{"formula": "Si–N bond-breaking reaction between OH⁻ and a cluster mimicking silicon nitride (Si(OH)3-NH2) under aqueous conditions", "case": "explicit solvation by 4 further H2O, 1 mol dm⁻³ etchant, by an associative mechanism", "xc": "ωB97M-V/C-PCM//B3LYP-D4", "remark": "this method missed its lab check; in ωB97M-V/SMD it lies below a neighboring minimum, so is no barrier from that side", "Gibbs energy of the third transition state relative to the separated reactants (H transfer, 25 °C) [kJ/mol]": 3.3}
{"formula": "Si-O bond breaking by liquid water in a cluster model of HSQ (SiH2(OSiH3)-OSiH3)", "case": "associative reaction in pure water with 3 more waters included explicitly", "xc": "LC-ωPBE-D3(BJ)/SMD//B3LYP-D4", "remark": "this method missed its lab check; in ωB97M-V/SMD it lies below a neighboring minimum, so is no barrier from that side", "Gibbs energy of the third transition state relative to the separated reactants (Si-O breaks and H transfer, 25 °C) [kJ/mol]": 67.2}
{"formula": "HF-induced Si–O bond rupture in aqueous solution for the borosilicate glass model SiF3-OB(OH)2", "case": "explicit solvation by 3 further H2O, 1 mol dm⁻³ etchant, by an associative mechanism", "xc": "PBE0-D3(BJ)/SMD//B3LYP-D4", "remark": "this method missed its lab check; in ωB97M-V/SMD it lies below a neighboring minimum, so is no barrier from that side", "Gibbs energy of the third transition state relative to the separated reactants (H transfer, 25 °C) [kJ/mol]": 8.7}
{"formula": "reaction of H3O⁺(aq) with the GeO2 model cluster Ge(OH)2F-OGe(OH)3 that hydrolyzes the Ge–O bond", "case": "explicit solvation by 3 further H2O, 1 mol dm⁻³ etchant, by an associative mechanism", "xc": "ωB97M-V/C-PCM//B3LYP-D4", "remark": "this method missed its lab check; in ωB97M-V/SMD it lies below a neighboring minimum, so is no barrier from that side; probably too high, as the hydronium must stay beside the bond", "Gibbs energy of the third transition state relative to the separated reactants (H transfer, 25 °C) [kJ/mol]": 43.5}